First-principles data

Crystal & Case & Functional & Remark & Result \\
\hline
uncovered (111) face of CoSi2 with a terminal silicon–cobalt–silicon trilayer & C atom (in CH3; bonded to 3 H, and to Si of the surface) of reacted AlHMe2 (split into CH3Al (on Co and Si), H (on Co and Si) and CH3 (on Si)), surface coverage 0.91 nm⁻² & RPBE ΔSCF on r²SCAN+rVV10 geometries & not checked against measurements; other products may be lower & core-level C 1s binding-energy shift (relative to C bonded to 3 H and Al in gaseous AlHMe2, after adding the adsorbate-free surface's work function) -1.28 eV \\
OH-terminated α-cristobalite SiO2(101) bearing 4.9 single Si–OH groups per square nanometer & C atom (in C4H11HfO3; bonded to 2 H, O and C; one of 2 alike) of the adsorbed product of the step O-Hf(OEt)3* + H2O → O-Hf(OH)(OEt)2* + EtOH (earlier: Hf(OEt)4 monomer binds at O-H and loses OEt as EtOH), surface coverage 0.61 nm⁻² & r²SCAN ΔSCF on r²SCAN+rVV10 geometries & not checked against measurements; the product may have lower forms & core-level C 1s binding-energy shift (relative to C bonded to 2 H, O and C in gaseous Hf(OEt)4) -0.05 eV; initial-state part of the C 1s shift (relative to C bonded to 2 H, O and C in gaseous Hf(OEt)4) 0.65 eV; final-state (screening) part of the C 1s shift (relative to C bonded to 2 H, O and C in gaseous Hf(OEt)4) -0.70 eV \\
(-111)-oriented monoclinic HfO2 after surface hydroxylation (2.3 × 10¹⁴ terminal and 2.3 × 10¹⁴ bridging OH groups/cm²) & C atom (in C7H9Ru; bonded to 3 C and Ru) of the adsorbed product of the step O-H* + Ru(EtCp)(dmpd) → O-Ru(EtCp)* + Hdmpd (dmpd = 2,4-dimethylpentadienyl), surface coverage 0.76 nm⁻² & HSE06 ΔSCF on r²SCAN+rVV10 geometries & not checked against measurements; the product may have lower forms & core-level C 1s binding-energy shift (relative to C bonded to 3 C and Ru in gaseous Ru(EtCp)(dmpd), 1.42, 1.43, 1.50 and 2.23 Å from its heavy neighbours) 0.08 eV \\
pristine RuAl(110) & C atom (in C11H22HfN3; bonded to 3 H and N; one of 6 alike) of reacted HfCp(NMe2)3 (split into C11H22HfN3 (on Al and Ru) and H (on Ru)), surface coverage 1.00 nm⁻² & RPBE ΔSCF on r²SCAN+rVV10 geometries & not checked against measurements; other products may be lower & C 1s core-electron binding energy shift (ΔCEBE) from C attached to 3 H and one N in gaseous CpHf[N(CH3)2]3, with the surface's pre-adsorption work function φ added -0.87 eV \\